First-principles data

crystal; symmetry; case; functional; remark; result
clean (110) surface of molybdenum; -; "band of the skeletal bend at CH bonded to two C and three Mo (the 2nd highest in wavenumber of 5 such; 2 modes per cell) at the reacting site after the step Pt(MeCp)Me3 → Pt(MeCp)Me2* + Me*, computational cell 1.1 nm² in area"; r2SCAN+rVV10; "not checked against measurements; other bonds also changed, which the equation doesn't show; the product may have lower forms"; infrared intensity (per cell, field normal to the surface) 2.5 km/mol
elementary step AlCl₃* → AlCl₂* + Cl* on Al₃Sc(111) (Al/Sc termination, Sc precoverage 10.3 nm⁻²); -; slab area 1.16 × 10⁻¹⁴ cm² per cell; RPBE//rev-vdW-DF2; "the surface itself rearranges; the program warned about an electronic state"; "energy of the transition state relative to the gas-phase reactant -3.47 eV; energy of the transition state less that on the clean surface, both relative to the gas -2.69 eV"
wurtzite aluminium nitride; P6₃mc; boron substituting for aluminum complexed with yttrium substituting for aluminum, charge +1, Cs symmetry, local vibrational mode: the highest of 2, mainly a stretch of N-B; RPBE at r2SCAN's lattice; -; harmonic wavenumber 1093 cm-1
bare non-crystalline HfO₂; -; "Si atom (in C3H9Si; bonded to 3 C, and to O of the surface) of reacted SiMe3Cl (split into C3H9Si (on O) and Cl (on Hf)), adsorbate coverage of 0.84 per nm²"; r2SCAN on r2SCAN+rVV10 geometries; "one small patch, and a learned potential made the glass; other products may be lower"; "Bader charge of Si (ground state) 2.89 e; Bader charge of Si (with the core hole, counting its charge) 2.17 e; adsorbate's gain of Bader electrons with the core hole (which overstates the charge transfer) 0.27"